Within vdW-DF-cx, HfZr2N in R-3m, No. 166 is found to have a DOS near EF (about ±0.4 eV) of 0.977 states/eV per atom. Sc3VRu4 in P4/mmm, No. 123 was studied in rev-vdW-DF2, where its DOS near EF (about ±0.4 eV) equals 0.620 states/eV per atom. Within HSE06 hybrid DFT, Ta substituting for Zr in ZrRu3C in Pm-3m (1 in 8) is found to have a DOS near EF (about ±0.4 eV) of 0.217 states/eV per atom. Mg3Pt3Al2 in P63/mcm was studied in SCAN+rVV10, where its DOS near EF (about ±0.4 eV) equals 0.353 states/eV per atom. TlSe-type InGaSe2 in I4/mcm, No. 140 was studied in AM05, where its DOS near EF (about ±0.4 eV) equals 0.144 states/eV per atom. Niobium-site scandium in 1T-niobium diselenide (x_Sc = 11.1%) was studied in rVV10, where its DOS near EF (about ±0.4 eV) equals 0.558 states/eV per atom. Within vdW-DF2, Ag2In in I4_1/amd, No. 141 is found to have a DOS near EF (about ±0.4 eV) of 0.310 states/eV per atom. Within GGA-PBEsol, niobium-site cadmium in beta-niobium subcarbide in P-31m, No. 162 (substitution level 1/18) is found to have a DOS near EF (about ±0.4 eV) of 0.497 states/eV per atom. KCuF3 in Pm-3m was studied in DFT-LDA, where its DOS near EF (about ±0.4 eV) equals 0.324 states/eV per atom. Within r2SCAN meta-GGA, tin-site indium (6-fold site) in CaSn2 in R-3m, No. 166 (substitution level 1/16) is found to have a DOS near EF (about ±0.4 eV) of 0.123 states/eV per atom. BaSr2TiAl2O9 in P-3m1 was studied in OFR2 (remark: doubtful: the average over energy may be far from the value at the Fermi level itself, and can even change the other way), where its DOS near EF (about ±0.4 eV) equals 0.629 states/eV per atom. Within HISS, Cs2PbPdCl6 in Fm-3m, No. 225 (remark: doubtful: the cells may be in different spin or electronic states, so their differences needn't come from the stated change) is found to have a DOS near EF (about ±0.4 eV) of 0.330 states/eV per atom. Within HSE06 hybrid DFT, a neutral platinum monovacancy (site 1 of 3) in La2Pt4Al3Sn in P-4m2, No. 115 (30-atom supercell) is found to have a DOS near EF (about ±0.4 eV) of 0.426 states/eV per atom. Neutral antisite yttrium on the copper sublattice in YNiCu in Pmma, No. 51 (24-atom supercell) was studied in GGA-PBEsol, where its DOS near EF (about ±0.4 eV) equals 0.706 states/eV per atom. Ba4As in I4/m, No. 87 was studied in SOGGA11, where its DOS near EF (about ±0.4 eV) equals 1.005 states/eV per atom. A neutral niobium monovacancy in NbSi7C8 in P-4m2, No. 115 (64-atom supercell) was studied in GGA-PBEsol, where its DOS near EF (about ±0.4 eV) equals 0.138 states/eV per atom.